We ran DFT-LDA on Zn₂STe (P-4m2, No. 115) (-1.6% [001] uniaxial strain) and found that its energy relative to the unstrained cell is 0.828 meV/atom and its uniaxial stress, positive in tension is -0.808 GPa.

We ran GGA-PBEsol on the titanium molybdenum gallium carbide TiMo₂GaC₂ (P6₃/mmc, No. 194) and found that its density of states within about 0.4 eV of the Fermi level is 0.433 states/eV per atom, its shear modulus (Hill average) is 141.6 GPa, its Young's modulus (Hill average) is 355.4 GPa, its elastic constant C11 is 418.3 GPa, its elastic constant C12 is 155.8 GPa and its elastic constant C13 is 157.8 GPa.

When In₃AlP₃As (R3m, No. 160) is calculated with r²SCAN, the calculated band gap is 1.03 eV.

When KRbLi₂ZrTe₄ (P2, No. 3) is calculated with rSCAN, the calculated band gap is 1.85 eV.

When intermetallic Mg₂ScPd₃ (P4/mmm, No. 123) is calculated with SG4, the volume is 16.3 Å³/atom.

We ran PBE0 on intermetallic Sr₄ZnCdBi₄ (Cm, No. 8) (+2.4% (001) biaxial strain) and found that its volume is 35.4 Å³/atom.

We ran r²SCAN on Sr8Pt2PdAu (P-1) and found that its longitudinal speed of sound in a polycrystal is 2.426 km/s, its transverse speed of sound in a polycrystal is 1.251 km/s and its elastic Debye temperature is 121.8 K.

When intermetallic VWIrNi (Pmmm, No. 47) is calculated with GGA-PBEsol, the Poisson's ratio (Hill average) is 0.295, the longitudinal speed of sound in a polycrystal is 5.608 km/s, the transverse speed of sound in a polycrystal is 3.026 km/s and the elastic Debye temperature is 426.2 K.

When Ti2TaSb (P4/mmm) is calculated with GGA-PBEsol, the energy of formation is -0.37 eV/atom.

We ran r²SCAN on SrCa2Te3 (Immm) and found that its lattice constant a is 4.583 Å, its lattice constant b is 6.508 Å, its lattice constant c is 13.77 Å, its density is 4.452 g/cm³, its mean distance to the nearest neighbour is 3.203 Å and its mean distance from Te to its 6 nearest neighbours is 3.247 Å.

We ran HSE on CdSbP (I2₁2₁2₁, No. 24) and found that its calculated smallest direct gap is 1.460 eV.

When ThSi2-type yttrium disilicide (I4₁/amd, No. 141) (-1.5% (110) biaxial strain) is calculated with SCAN+rVV10, the density of states within about 0.2 eV of the Fermi level is 0.383 states/eV per atom, the energy relative to the unstrained cell is 5.907 meV/atom and the mean in-plane stress, positive in tension is -2.954 GPa.

We ran mBJ on Al4PAsSb2 (Amm2) and found that its calculated band gap is 1.34 eV.

We ran PBEsol+DMFT on Sc₂Pd₂PBiO₂ (P4mm, No. 99) and found that its largest lasting moment of a d shell in the paramagnet is 0.043 μB, its largest instantaneous moment of a d shell is 0.766 μB and its mass enhancement of the quasiparticles is 1.026.

We ran r²SCAN on the indium gallium aluminum antimonide In₂GaAl₃Sb₆ (P3m1, No. 156) and found that its lowest optical phonon at the zone centre (negative if imaginary) is 26.92 cm⁻¹, its mean lattice thermal conductivity at 300 K is 14.42 W/(m K), its lattice thermal conductivity across the c axis at 300 K is 17.89 W/(m K) and its mean lattice thermal conductivity at 300 K with a single isotope of each element is 14.69 W/(m K).

We ran CHGNet 0.3.0 (machine-learned potential) on iron monophosphide (I4₁md, No. 109) (remark: without LO-TO splitting) and found that its top optical phonon is 351 cm-1.